Calculated properties

| crystal | space group | system | functional | remark | result |
|---|---|---|---|---|---|
| Rb₂TeSe₂(110) slab | Cmc2₁ | 19.0 Å thick | r2SCAN meta-GGA | - | surface energy 0.20 J/m² |
| CsCl-type ScIr | - | neutral Va_Ir center, Ir-rich limit, 32-atom supercell | PET-OMat-S (machine-learned potential) | - | defect formation enthalpy ΔHf 1.90 eV |
| SrCuAs | I41md | La substituting for Sr, 1 in 10 | DFT (PBEsol) | - | substitution energy E_sub -0.53 eV |
| BaLa5Sb6 | C2/m | K substituting for La (site 3 of 3), 1 in 15 | HSE06 hybrid DFT | - | substitution energy E_sub 4.20 eV |
| NaCu2N | P4/mmm | - | DFT (PBEsol) | doubtful: the cell and its end members may not have kept one structure | excess enthalpy over a mechanical mixture of Pm-3m Cu₃N and Pm-3m Na₃N -175.5 meV per atom |
| HgZn₂S₂Te | P3m1 | P_Te center (next to 4 Zn), substituted fraction x = 1/8 | PBEsol0 | doubtful | total spin magnetic moment of the cell 0.000 Bohr magnetons; largest atomic spin magnetic moment 0.093 Bohr magnetons |
| Ag6InSb | P-6m2 | Cu substituting for Ag (site 1 of 2), 1 in 18 | r2SCAN meta-GGA | - | DOS near EF (about ±0.4 eV) 0.279 states/eV per atom |
| YAuO₂ | P6₃/mmc | - | r2SCAN meta-GGA | - | theoretical band gap 3.08 eV |
| MgZn₅SeTe₅ | P3m1 | Sb_Mg center, substituted fraction x = 1/4 | SevenNet-l3i5 (machine-learned potential) | - | substitution energy E_sub 2.68 eV |
| MnFe₆PtNi₂ | P4mm | - | DFT (PBEsol) | doubtful: it relaxed to a cell whose proportions differ from the given one's by over 8% | B0 197 GPa |
| Sc3Cu2Al | P4/mmm | (101) surface, 12.3 Å film | vdW-DF3-opt2 | - | work function Φ 3.80 eV |
| Ti₄Al₃ | - | film, in (0001) orientation,, slab thickness of about 11 Å | DFT (PBEsol) | - | DOS near EF (about ±0.2 eV) 1.017 states/eV per atom |